Computed values

HSE06 predicts that an adatom of O on free-standing monolayer WSe2 (2H) under 2% biaxial compression (remark: the same atoms are lower as another defect; such sites, shapes and spins missed their lab check) has a height of the O atom above the outermost atomic plane (q = -1) of 1.66 Å and a Bader charge on O (q = -1) of -1.01 e.